First-principles data

Task: estimate the r²SCAN result for the manganese iron indium oxide Mn6FeInO2 [Fm-3m, no. 225].
Answer: K0 65 GPa

Q: What does PET-OMAD-S (machine-learned potential) give for CsAuO [I4/mmm]?
A: The K0 is 26 GPa.